Calculated properties

Task: estimate the DFT-r2SCAN result for LiAu [P213].
Answer: DOS within ~0.2 eV of EF 0.220 states/eV per atom

Task: estimate the DFT-r2SCAN result for L12 Pt3Mn ((110) plane strained biaxially by +1.6%, remaining dimensions unchanged).
Answer: lowest Γ-point phonon frequency excluding acoustic modes (imaginary reported as negative) 108.7 cm^-1

Task: estimate the DFT-r2SCAN result for Co2ZnTi3 [P4/mmm].
Answer: ΔEf -0.25 eV atom⁻¹

Q: What does DFT-r2SCAN give for GaMgY [P63mc] (at 4 GPa)?
A: The lowest Γ-point phonon frequency excluding acoustic modes (imaginary reported as negative) is 63.77 cm^-1.

Q: What does mBJ give for Sn5GeSi4C2 [Cm]?
A: The theoretical bandgap energy is 0.00 eV.

Task: estimate the DFT-HSE06 result for SnAu2Ba2 [Immm] (-1.5% isotropic strain within the (100) plane).
Answer: DOS within ~0.2 eV of EF 0.247 states/eV per atom, energy difference ΔE with respect to the unstrained lattice 2.981 meV atom⁻¹ and mean in-plane stress (negative in compression) -1.105 GPa

Task: estimate the r2SCAN0 result for AuAgY2Sr2Se6 [Amm2].
Answer: theoretical direct band gap 3.290 eV

Q: What does GFN1-xTB (tight binding) give for TiSi4C5 [P3m1]?
A: The V/N is 11.3 Å3/atom.

Q: What does DFT-r2SCAN give for rhombohedral BaTiO3 [R3m] (+2.4% biaxial strain in the (0001) plane)?
A: The energy difference ΔE with respect to the unstrained lattice is 13.93 meV atom⁻¹ and the mean in-plane stress (negative in compression) is 6.704 GPa.

Task: estimate the DFT-HSE06 result for Al6Co4NbTa [I4/mmm].
Answer: V/N 12.9 Å3/atom

Task: estimate the vdW-DF2 result for PF5 [P63/mmc] (at 1.5 GPa) (remark: without LO-TO splitting).
Answer: maximum zone-center phonon frequency (no LO-TO splitting) 899 cm^-1

Task: estimate the DFT-r2SCAN result for Zn2Y2Te [P-6m2].
Answer: electron-phonon resistivity at 300 K 68.3 μΩ·cm